trigonal Hf4Sb2AsP(11-20) surface (P-3m1, no. 164), 5.7 Å film | r2SCAN | density of states within about 0.2 eV of the Fermi level 0.346 states/eV per atom
rhombohedral BaNiGa2(11-20) surface (R-3m, no. 166), 4.1 Å film | PBEsol | density of states within about 0.2 eV of the Fermi level 0.939 states/eV per atom
tetragonal V5Mo4Rh(110) surface (P4/mmm, no. 123), 4.3 Å film | HSE06 | density of states within about 0.2 eV of the Fermi level 0.799 states/eV per atom
monoclinic Pd6AuSb2(010) surface (C2/m, no. 12), 8.3 Å film | HSE06 | density of states within about 0.2 eV of the Fermi level 0.358 states/eV per atom
tetragonal MgZrAg (P4/nmm, no. 129) | rMS-RPBEl | density of states within about 0.2 eV of the Fermi level 0.357 states/eV per atom
orthorhombic IrB2(100) surface (Pmmn, no. 59), 7.8 Å film | PBEsol | density of states within about 0.2 eV of the Fermi level 0.232 states/eV per atom
tetragonal WPt2Cu(110) surface (P4/mmm, no. 123), 5.9 Å film | LDA | density of states within about 0.2 eV of the Fermi level 0.586 states/eV per atom
tetragonal V3Ru2(110) surface (P4/mmm, no. 123), 6.3 Å film | r2SCAN (remark: doubtful) | density of states within about 0.2 eV of the Fermi level 1.024 states/eV per atom
tetragonal SrCd2Ge2(100) surface (I4/mmm, no. 139), 4.5 Å film | r2SCAN | density of states within about 0.2 eV of the Fermi level 0.372 states/eV per atom
hexagonal VGaO3(10-10) surface (P63/mmc, no. 194), 10.9 Å film | PBEsol (remark: doubtful: this method may have relaxed the cell to another structure than the given one) | density of states within about 0.2 eV of the Fermi level 0.403 states/eV per atom | spin polarisation near the Fermi level 89.83 % | largest spin moment on one atom 1.389 μB
tetragonal SrAu2Sn2(100) surface (P4/nmm, no. 129), 4.6 Å film | rMS-RPBEl (remark: doubtful) | density of states within about 0.2 eV of the Fermi level 0.542 states/eV per atom
monoclinic Mg3PdZn(001) surface (C2/m, no. 12), 11.3 Å film | HSE06 | density of states within about 0.2 eV of the Fermi level 0.380 states/eV per atom